We ran rev-vdW-DF2 on ordered Sr1.5Ca0.5Rh3Zn (R3m, No. 160) (remark: doubtful: it includes the strain energy of another functional's geometry) and found that its mixing energy relative to Sr2Rh3Zn and Ca2Rh3Zn in the R-3m structure is 4.830 meV atom⁻¹.